First-principles data

r2SCAN+rVV10 predicts that the band of the Mo-Cl stretch of Cl bonded to Mo (one mode per cell) at the reacting site after the step O-MoCl4* + AlMe3 → O-MoMeCl3* + AlMe2Cl (earlier: MoCl5 binds at O-H and loses Cl as HCl) on OH-terminated α-cristobalite SiO2(101) with 4.9 single Si-OH groups per nm² (cell area 1.6 nm²) (remark: not checked against measurements; the product may have lower forms; less sure, as it couples to atoms that were held) has an infrared intensity (per cell, field normal to the surface) of 11 km/mol.